Calculated properties

Ru (P63/mmc), Mn on Ru's site at the prismatic ⟨a⟩ edge dislocation, Burgers vector 1/3⟨11-20⟩, line along [0001], glide plane (1-100), one defect per 8.5 Å of line
functional: RPBE on PBEsol geometries
remark: the same calculation in r2SCAN missed its lab check in other metals
binding energy to the dislocation (positive = attractive): 0.43 eV

gas-phase dissociative ionization e⁻ + Ge(allyl)Me3 → Ge(allyl)Me2 + CH3⁺ + 2 e⁻
functional: ωB97M-V//ωB97X-D3(BJ)
remark: not checked against measurements
E_th (thermochemical, 0 K): 13.15 eV

the reaction Rh(acac)(CO)2* → Rh(CH3C(O)CHC(CH2)O)(CO)2* + H* on Rh(111) precovered with 23.5 B per nm², 1.57 nm² cell, acac: acetylacetonate
functional: optB88-vdW//rev-vdW-DF2
remark: the same calculation in rev-vdW-DF2 missed its lab check on clean surfaces' barriers; the layer has a lower arrangement that the search missed; the barrier may be too high, as the path starts above the reactants' lowest state; the surface itself rearranges; the search may have missed a lower arrangement of the layer
E_TS relative to the gas-phase reactant: -1.43 eV
E_TS(covered) − E_TS(clean), both relative to the gas phase: 1.42 eV

CrB4 (Pnnm), r2SCAN structure, axes c < a < b
functional: GGA-PBEsol
ρλ along the a axis at constant λ: 27.7 ×10⁻¹⁶ Ω m²
ρλ along the b axis at constant λ: 38.8 ×10⁻¹⁶ Ω m²
product of bulk resistivity and electron mean free path for current along c, with constant mean free path: 92.6 ×10⁻¹⁶ Ω m²
resistivity times electron mean free path (same λ for all states, from the directional mean of the conductivity): 41.3 ×10⁻¹⁶ Ω m²

free pair of neutral zirconium and lead atoms, lowest-energy electronic solution found, vs. two non-interacting atoms
functional: scalar-relativistic r²SCAN
remark: not checked against measurements; r2SCAN's free Zr atom has a configuration that isn't the lowest in CCSD(T); lacks spin-orbit coupling, which matters here
interaction energy at a separation of 1.1 Å: 189.3 eV
interaction energy at a separation of 1.2 Å: 126.4 eV
interaction energy at a separation of 1.3 Å: 85.56 eV
interaction energy at a separation of 1.4 Å: 58.26 eV
interaction energy at a separation of 1.5 Å: 39.44 eV
interaction energy at a separation of 1.6 Å: 26.34 eV

180° domain wall on the (314̄0) plane in wurtzite ZnO, IDB* structure, kink-kink separation 3.5 cells, kink-mediated wall motion using the existing kinks, ε_biax = +5% (⊥ polar axis)
functional: r²SCAN
remark: not checked against measurements
domain-wall energy: 120.2 mJ/m²
domain-wall migration barrier per unit area: 24.9 mJ/m²
change in polarization across the domain wall: 125.0 μC cm⁻²

In-Zn-O in the amorphous phase (In:Zn at. ratio 1:5), O atom (bonded to 4 Zn; 2.21 Å from the defect) at an O vacancy holding two H (charge +2; as one H on metal and a hydroxyl; the missing O was bonded to 1 In and 3 Zn; nearest metals Zn at 1.9 Å, Zn at 2.2 Å, In at 2.3 Å, Zn at 2.8 Å and Zn at 3.1 Å)
functional: LAK on r²SCAN geometries
remark: such values missed their lab check; a learned potential made the glass
nuclear quadrupole coupling constant C_Q of ¹⁷O: 3.04 MHz

GaN, La-on-Ga substitution, uncharged defects at 1E20/cm3, 300 K, relaxation-time approx.
functional: PBEsol (partly with r²SCAN force constants) + T-matrix and Boltzmann transport
remark: the same calculation in r2SCAN missed its lab check; from a small supercell, whose images affect the defect strongly
phonon frequency at 50% cumulative lattice thermal conductivity: 3.6 THz
mean free path below which phonons carry 50% of the heat: 140 nm

the reaction Ti(C2H5)CpCl2* → TiCpCl2* + C2H5* on Al-terminated Al3Ti(110)
functional: harmonic transition-state theory on rev-vdW-DF2
remark: this method missed its lab check on barriers; a bond is so stretched that an adsorbate may be little more than its pieces; the barrier may be far too high, as the path may not begin at the reactant's lowest pose
200 °C forward rate constant, log10(k/s⁻¹): 2.2
300 °C forward rate constant, log10(k/s⁻¹): 4.1
400 °C forward rate constant, log10(k/s⁻¹): 5.4

AlN (#186), ordered Mg-for-Al substitution (1 per 8 Al sites), hexagonal wurtzite, P3m1-symmetric Al₇MgN₈ cell with no net charge, shear deformation in the (101̄0)[1̄21̄0] system, otherwise stress-free
functional: RPBE
τ_true at shear strain γ = 1.4%: 1.04 GPa
τ_true at shear strain γ = 3.5%: 2.73 GPa
τ_true at shear strain γ = 7%: 5.78 GPa
τ_true at shear strain γ = 10.5%: 8.67 GPa
τ_true at shear strain γ = 14%: 11.0 GPa
τ_true at shear strain γ = 17.5%: 12.7 GPa

amorphous HfO₂ with 6.7 OH per 100 Å² of surface, HfCl4 adsorbed on a full inhibitor layer of ethanethiol (bound by EtSH + OH* → C2H5S* + H2O; 3.3 per nm²), less one molecule per cell,, lateral cell area: 1.19 nm²
functional: transition-state theory on HSE06-D3(BJ)//r²SCAN+rVV10
remark: not checked against measurements; one patch of a glass that a learned potential made; with estimated vibrations
Arrhenius activation energy E_a,des for desorption of the intact molecule, T = 250 °C: 2.35 eV
log10 of the rate constant for non-dissociative desorption in s⁻¹ at 150 °C: -9.8
log10 of the rate constant for non-dissociative desorption in s⁻¹ at 250 °C: -4.4
log10 of the rate constant for non-dissociative desorption in s⁻¹ at 350 °C: -0.8

dissociation of adsorbed CHC into adsorbed C2 and H on the Al/Ni-terminated NiAl(110) surface
functional: harmonic transition-state theory on rev-vdW-DF2
remark: this method missed its lab check on barriers
200 °C forward rate constant, log10(k/s⁻¹): 0.7
300 °C forward rate constant, log10(k/s⁻¹): 2.9
400 °C forward rate constant, log10(k/s⁻¹): 4.4
log₁₀(k_−1/s⁻¹), reverse step, per site with θ = 1 for each reacting adsorbate, T = 300 °C: 4.6

alpha-quartz SiO2 (P3221), S on O's site next to a vacancy of O, net spin 1 μB at charge +1 and 0 μB at charge 0, in a metastable form at charge 0
functional: r²SCAN + one-dimensional multiphonon theory with HSE06 coupling
remark: one charge is never the lowest (negative U); other routes probably dominate; such values missed their lab check badly, and real capture can be far faster
σ_n (direct multiphonon, 300 K, q = +1): 4.6e-15 cm²

m-ZrO₂ (space group P21/c) with substitutional Y at 6.25% and Ge at 3.12% of cation sites plus charge-compensating vacancies at 1.56% of O sites, σ = 0, single SQS configuration, Zr₂₉Y₂GeO₆₃
functional: GGA-PBEsol
remark: not checked against measurements
energy difference from the polar Pca2_1 phase, E − E(Pca2_1): -38.8 meV per formula unit

SiClOCH(CH₂N(CH₃)₂)(CH₃)(ad) → dmap(ad) + SiCl(ad) on the Ni/Si termination of NiSi(111), dmap: 1-dimethylamino-2-propoxide
functional: r²SCAN+rVV10//rev-vdW-DF2
remark: the same calculation in rev-vdW-DF2 missed its lab check; the saddle has no imaginary mode on a rigid slab; the barrier may be too low, as DFT didn't follow the whole path
transition-state energy relative to the adsorbed reactant: 0.22 eV

YCoGa₅ (#123), r²SCAN geometry
functional: r²SCAN
areal ballistic conductance for transport normal to the (001) plane: 0.324 ×10¹⁵ S/m²
areal ballistic conductance for transport normal to the (100) plane: 0.477 ×10¹⁵ S/m²
areal ballistic conductance for transport normal to the (110) plane: 0.513 ×10¹⁵ S/m²
areal ballistic conductance for transport normal to the (101) plane: 0.456 ×10¹⁵ S/m²
areal ballistic conductance for transport normal to the (111) plane: 0.489 ×10¹⁵ S/m²